{"compound": "CInZr6(11-20) slab", "space_group": "R-3", "system": "thickness t = 12.8 Å", "method": "r²SCAN+SOC", "density of states within about 0.2 eV of the Fermi energy [states/eV per atom]": 1.008}
{"compound": "AuCaLaPd(110) slab", "space_group": "F-43m", "system": "thickness t = 5.1 Å", "method": "rMS-RPBEl", "density of states within about 0.2 eV of the Fermi energy [states/eV per atom]": 0.770}
{"compound": "Hf4IrRu3(100) slab", "space_group": "I4/mmm", "system": "thickness t = 4.6 Å", "method": "PBEsol", "density of states within about 0.2 eV of the Fermi energy [states/eV per atom]": 0.630}
{"compound": "GeNi5", "space_group": "Cmmm", "method": "WC", "density of states within about 0.2 eV of the Fermi energy [states/eV per atom]": 1.290, "near-E_F spin polarization [%]": -20.17, "maximum local spin moment [μ_B]": 0.137}
{"compound": "Cu7Nb6(10-11) slab", "space_group": "R-3m", "system": "thickness t = 8.4 Å", "method": "HSE06", "density of states within about 0.2 eV of the Fermi energy [states/eV per atom]": 0.601}
{"compound": "GeMn(10-10) slab", "space_group": "P6/mmm", "system": "thickness t = 15.9 Å", "method": "r²SCAN+rVV10", "density of states within about 0.2 eV of the Fermi energy [states/eV per atom]": 0.398, "near-E_F spin polarization [%]": -7.64, "maximum local spin moment [μ_B]": 3.161}
{"compound": "AlAuTi(110) slab", "space_group": "I4mm", "system": "thickness t = 4.1 Å", "method": "PBEsol", "density of states within about 0.2 eV of the Fermi energy [states/eV per atom]": 1.447}
{"compound": "BV(001) slab", "space_group": "Pnma", "system": "thickness t = 6.4 Å", "method": "PBEsol", "density of states within about 0.2 eV of the Fermi energy [states/eV per atom]": 0.756}